In8Al15GeAs20Sb4 (#156) by LDA (remark: doubtful: the moment doesn't fit the electron count, so bands are partly filled on this k-mesh) => largest local magnetic moment (spin contribution) 0.139 Bohr magnetons
MgNiP(100) surface (#129), 11.3 Å film by LDA => WF 4.4 eV
SrMg2PtGe(100) surface (#107), 8.8 Å film by SG4 => surface energy per unit area 1.1 J m-2
YPo (#225), neutral Y monovacancy (VY), 32-atom cell by HSE06 => electronic density of states near the Fermi level (within about 0.4 eV) 0.561 states/eV per atom